Simulation summary

compound  method  remark  distance to the nearest Ru atom (at its lowest site) [Å]  height above the clean surface's outermost atom (at its lowest site) [Å]  Bader charge (at its lowest site) [e]  magnitude of its Hirshfeld spin moment (at its lowest site) [μB]
single Mo adatom on a pseudomorphic Ru monolayer on Mo(110)  r2SCAN+rVV10  the added element's arrangement is assumed  2.35  1.29  0.46  0.00
single Co adatom on the Ru(0001) surface whose outermost layer is one-quarter Sn  DFT (PBEsol)  the added element's arrangement is assumed  2.33  1.13  0.08  1.71
Rh adatom on bare RuAl(110)  rev-vdW-DF2  -  2.41  1.75  -0.66  0.00